Computed values

Formula & Case & Method & Remark & 0 K thermochemical limit for the reaction [eV] \\
\hline
gas-phase ion-pair formation e⁻ + SrMe2 → SrMe⁺ + CH3⁻ + e⁻ & - & B2GP-PLYP-D3(BJ)//ωB97X-D3(BJ) & not checked against measurements & 7.08 \\
gas-phase DI channel e⁻ + SiBr2I → 2e⁻ + SiBr2⁺ + I & - & B2GP-PLYP-D3(BJ)//ωB97X-D3(BJ) & not checked against measurements & 10.65 \\
ionizing electron–W(CO)(PH3) collision in the gas phase that yields the W(PH3) cation, a neutral CO fragment and 2 free electrons & - & PBE0-D3(BJ)//ωB97X-D3(BJ) & not checked against measurements & 8.05 \\
the gas-phase dissociative ionization e⁻ + SnMe3(OSiH3) → SnMe3⁺ + SiH3O + 2 e⁻ & - & PBE0-D3(BJ)//ωB97X-D3(BJ) & not checked against measurements & 10.50 \\
the gas-phase dissociative electron attachment e⁻ + RhH(CO)2 → Rh(CO)2 + H⁻ & - & PBE0-D3(BJ)//ωB97X-D3(BJ) & not checked against measurements & 2.20 \\
the gas-phase dissociative electron attachment e⁻ + MgF(OH) → Mg(OH)⁻ + F & - & B2GP-PLYP-D3(BJ)//ωB97X-D3(BJ) & not checked against measurements & 4.93 \\
BO(g) + e⁻ → B⁻(g) + O(g) & - & PBE0-D3(BJ)//ωB97X-D3(BJ) & not checked against measurements & 7.86 \\
the gas-phase ion-pair formation e⁻ + MoCl4Br → MoCl3Br⁺ + Cl⁻ + e⁻ & - & B2GP-PLYP-D3(BJ)//ωB97X-D3(BJ) & not checked against measurements & 6.99 \\
gas-phase ion-pair formation e⁻ + As(SiMe3)Cl2 → AsCl2⁻ + SiMe3⁺ + e⁻ & - & r2SCAN-D4//ωB97X-D3(BJ) & not checked against measurements; a ground state's spin is unsure & 7.25 \\
the gas-phase dissociative ionization e⁻ + SiMe(NH2)3 → SiMe(NH2)2⁺ + NH2 + 2 e⁻ & - & PBE0-D3(BJ)//ωB97X-D3(BJ) & not checked against measurements & 10.04 \\
the gas-phase ion-pair formation e⁻ + InMe3(thf) → InMe2(thf)⁺ + CH3⁻ + e⁻ & thf: tetrahydrofuran & ωB97M-V//ωB97X-D3(BJ) & not checked against measurements & 7.63 \\
gas-phase dissociative ionization e⁻ + AsCl2(OEt) → AsCl(OEt)⁺ + Cl + 2 e⁻ & - & B2GP-PLYP-D3(BJ)//ωB97X-D3(BJ) & not checked against measurements & 10.91 \\
electron-attachment-induced CO loss from gas-phase Ni(CO)2(PF3) giving Ni(CO)(PF3)⁻ & - & B2GP-PLYP-D3(BJ)//ωB97X-D3(BJ) & not checked against measurements; the double hybrid and the other functionals disagree; spin-contaminated & 2.70 \\
gas-phase DI channel e⁻ + OsOF4 → 2e⁻ + OsOF3⁺ + F & - & PBE0-D3(BJ)//ωB97X-D3(BJ) & not checked against measurements & 14.12 \\
reaction SbCl2(NCO)(g) + e⁻ → SbCl(NCO)(g) + Cl⁻(g) & - & PBE0-D3(BJ)//ωB97X-D3(BJ) & not checked against measurements & -0.14 \\
gas-phase dissociative ionization e⁻ + NMe2 → MeN=CH2⁺ + H + 2 e⁻ & parent molecule: dimethylaminyl radical & CCSD(T)//ωB97X-D3(BJ) & not checked against measurements & 10.49 \\
the gas-phase dissociative ionization e⁻ + NiF(dmamp) → Ni(dmamp)⁺ + F + 2 e⁻ & dmamp: 1-dimethylamino-2-methyl-2-propoxo & ωB97M-V//ωB97X-D3(BJ) & not checked against measurements & 11.66 \\
gas-phase dissociative ionization e⁻ + pyrimidine → C4H3N2 (SMILES [c]1cncnc1) + H⁺ + 2 e⁻ & - & PBE0-D3(BJ)//ωB97X-D3(BJ) & - & 18.37 \\
gas-phase DI channel e⁻ + CCl2Br → 2e⁻ + CCl2⁺ + Br & - & ωB97M-V//ωB97X-D3(BJ) & not checked against measurements & 11.28 \\
gas-phase ion-pair dissociation e⁻ + HfCl4(C2H4) → HfCl3(C2H4)⁺ + Cl⁻ + e⁻ & - & ωB97M-V//ωB97X-D3(BJ) & not checked against measurements & 7.68 \\
gas-phase dissociative ionization e⁻ + CuCp(C2H4) → CuCp⁺ + C2H4 + 2 e⁻ & - & r2SCAN-D4//ωB97X-D3(BJ) & not checked against measurements & 9.58 \\
Cl⁻ formation via the gas-phase ion-pair process PCl + e → Cl⁻ + P⁺ + e & - & ωB97M-V//ωB97X-D3(BJ) & not checked against measurements & 10.10 \\
the gas-phase ion-pair formation e⁻ + SiH2(CO) → SiH(CO)⁺ + H⁻ + e⁻ & - & r2SCAN-D4//ωB97X-D3(BJ) & not checked against measurements & 10.75 \\
gas-phase dissociative ionization e⁻ + SnF4(py) → SnF3(py)⁺ + F + 2 e⁻ & py: pyridine & r2SCAN-D4//ωB97X-D3(BJ) & not checked against measurements & 11.87 \\
the gas-phase dissociative ionization e⁻ + AcOtBu → (CH3)3COCO + CH3⁺ + 2 e⁻ & parent molecule: tert-butyl acetate & r2SCAN-D4//ωB97X-D3(BJ) & - & 13.76 \\
gas-phase DI channel e⁻ + VOBr2 → 2e⁻ + VOBr⁺ + Br & - & B2GP-PLYP-D3(BJ)//ωB97X-D3(BJ) & not checked against measurements & 12.06 \\
appearance of Cl⁺ from gaseous InHCl under electron impact (co-products: InH + 2 e⁻) & - & PBE0-D3(BJ)//ωB97X-D3(BJ) & not checked against measurements & 15.75 \\
the gas-phase ion-pair formation e⁻ + NHBr2 → NHBr⁺ + Br⁻ + e⁻ & - & PBE0-D3(BJ)//ωB97X-D3(BJ) & not checked against measurements; a ground state's spin is unsure & 8.44 \\
the gas-phase dissociative electron attachment e⁻ + YH(vinyl)2 → Y(vinyl)2⁻ + H & - & CCSD(T)//ωB97X-D3(BJ) & not checked against measurements & 2.21 \\
appearance of H⁺ from gaseous MoH2F4 under electron impact (co-products: MoHF4 + 2 e⁻) & - & r2SCAN-D4//ωB97X-D3(BJ) & not checked against measurements & 15.32 \\
electron-attachment-induced OH loss from gas-phase SnH(OH)3 giving SnH(OH)2⁻ & - & PBE0-D3(BJ)//ωB97X-D3(BJ) & not checked against measurements & 1.47 \\
reaction GeH2F(g) + e⁻ → GeH2(g) + F⁻(g) & - & r2SCAN-D4//ωB97X-D3(BJ) & not checked against measurements & 1.13 \\